DFT results

* SiO2(101) surface (α-cristobalite) bearing 4.9 OH/nm² as single silanols, reaction O-Zr(NEtMe)3* + NH3 → O-Zr(NH2)(NEtMe)2* + HNEtMe (co-reactant's ligand exchange; following O-H* + Zr(NEtMe)4 → O-Zr(NEtMe)3* + HNEtMe; the grafted Zr is bonded to one O and one OH of the surface), 1.63 nm² cell: r2SCAN+rVV10 length of the new Zr-N bond in the product 2.07 Å, length of the new H-O bond in the product 0.99 Å